DFT results

r2SCAN run on interstitial Y in amorphous Si4O5N2, charge 0, mean over cells' lowest sites (remark: this method missed its lab check; a learned potential made the glass; an electronic state is unsure) finished: first-neighbour distance of the Y atom = 2.17 angstrom
PBEsol run on Al in Fm-3m, no. 225, substitutional Y on the Al site at the 1/2⟨110⟩ edge dislocation, Burgers vector 1/2⟨110⟩, line along ⟨112⟩, glide plane (111), one defect per 9.8 Å of line finished: shortest bond length of Y at the dislocation core = 3.03 angstrom, Löwdin atomic charge of Y at the dislocation core = 0.24 e, lowest-energy site to core center distance = 3.2 angstrom, ΔV/V (Voronoi) of its most favorable site in the clean core = 5.2 %